amorphous HfO2 film surface with an areal OH density of 6.7/nm², HfCl4 adsorbed on a full inhibitor layer of butyltrihydroxysilane (bound by Si(nBu)(OH)3 + OH* → SiC4H11O3* + H2O; 4.2 per nm²), less one molecule per cell,, 1.19 nm² surface unit cell
functional: ωB97M-V//r²SCAN+rVV10
remark: not checked against measurements; one patch of a glass that a learned potential made; the reference layer relaxed to a lower form
non-dissociative adsorption energy (negative if bound): -1.77 eV